compound & symmetry & case & theory & remark & surface energy [J/m²] \\
\hline
ZnPdY & P-62m & (10-10) face, 12.5 Å slab & DFT (r2SCAN) & - & 1.43 \\
GaNbZr & P4/nmm & (100) face, 7.6 Å slab & SevenNet-l3i5 (machine-learned potential) & - & 1.68 \\
ordered Cd0.4Zn0.6Se0.4Te0.6 & Cm & (010) face, 4.3 Å slab & PBEsol+D3 & doubtful: it includes the strain energy of another functional's geometry & 0.48 \\
La2ZnTiO6 & P21/c & (010) surface, 5.6 Å film & MACE-MPA-0 (machine-learned potential) & - & 0.84 \\
KPbF2Br & Cmcm & (100) surface, 5.9 Å film & PET-MAD-S 1.6 (machine-learned potential) & - & 0.33 \\
GaCuGe & F-43m & (110) face, 8.2 Å slab & HISS+SOC & doubtful: it includes the strain energy of another functional's geometry & 0.72 \\
Mg2BaO3 & Immm & (100) face, 3.5 Å slab & r2SCAN+D3(BJ) & doubtful: it includes the strain energy of another functional's geometry & 1.38 \\
Ca4PBr5 & C2/m & (010) face, 4.2 Å slab & DFT (PBEsol) & - & 0.41 \\
ordered In0.75Al0.25As & P3m1 & (11-20) face, 6.3 Å slab & hybrid DFT (HSE06) & - & 0.54 \\
La6PAs5 & C2/m & (010) surface, 6.5 Å film & DFT (PBEsol) & - & 1.28 \\
IrLaSbO6 & P312 & (11-20) face, 5.3 Å slab & DFT (r2SCAN) & - & 1.25 \\
Cu3Ge & I4/mmm & (100) face, 14.7 Å slab & DFT (PBEsol) & - & 1.45 \\
MoVSi & P-62m & (10-10) face, 17.2 Å slab & DFT (PBEsol) & - & 2.79 \\
AgAt & F-43m & (110) face, 11.7 Å slab & PET-MAD-S 1.6 (machine-learned potential) & - & -0.02 \\
Ga2CuBa & Cmcm & (001) face, 7.1 Å slab & DFT (r2SCAN) & - & 0.92 \\
Ni3Pt2Co & P3m1 & (11-20) face, 3.9 Å slab & PET-OMat-S (machine-learned potential) & - & 2.12 \\
Ga3NAsSb & Imm2 & (010) face, 3.9 Å slab & MS-PBEl & doubtful: it includes the strain energy of another functional's geometry & 0.26 \\
ordered Mg0.8Zn0.2In & P4/mmm & (110) face, 4.5 Å slab & r2SCAN+SOC & doubtful: it includes the strain energy of another functional's geometry & 0.64 \\
BaNiRuGe2 & I-4m2 & (100) surface, 6.1 Å film & DFT-LDA & doubtful: it includes the strain energy of another functional's geometry & 1.48 \\
Ag2AuPt & R-3m & (11-20) face, 8.4 Å slab & DFT (PBEsol) & - & 1.51 \\
Rb4OBr2 & I4/mmm & (100) face, 13.5 Å slab & hybrid DFT (HSE06) & - & 0.15 \\
NbFeSr2O6 & P2_1/c & (010) face, 5.6 Å slab & hybrid DFT (HSE06) & not the ground state & 0.93 \\
ordered MgSe0.5Te0.5 & P4/mmm & (110) face, 8.6 Å slab & mBEEF & - & 0.21 \\
Al2Nb3C & P4_132 & (001) face, 3.5 Å slab & r2SCAN+rVV10 & - & 2.94 \\
Cu8Pt2Rh & C2/m & (100) face, 12.7 Å slab & BEEF-vdW & doubtful: it includes the strain energy of another functional's geometry & 1.78 \\
YIrBi & P-62m & (10-10) surface, 6.6 Å film & hybrid DFT (HSE06) & doubtful: it includes the strain energy of another functional's geometry & 1.09 \\
NbTi2SiC4 & P3m1 & (11-20) surface, 4.9 Å film & DFT (r2SCAN) & - & 2.01 \\
Sn2Si7C & R3m & (11-20) surface, 7.7 Å film & SOGGA & doubtful: it includes the strain energy of another functional's geometry & 1.27 \\
FeCrSb4 & P2/m & (110) face, 11.1 Å slab & PET-OMat-S (machine-learned potential) & - & 0.65 \\
AgTeI & C2/m & (010) face, 6.3 Å slab & PET-MAD-S 1.6 (machine-learned potential) & - & 0.33 \\
V2Ti2ZrN5 & I4/mmm & (110) face, 8.5 Å slab & optB88-vdW & doubtful: it includes the strain energy of another functional's geometry & 1.40 \\
SnCdS2 & P6_3mc & (11-20) face, 4.0 Å slab & SevenNet-l3i5 (machine-learned potential) & - & 0.17 \\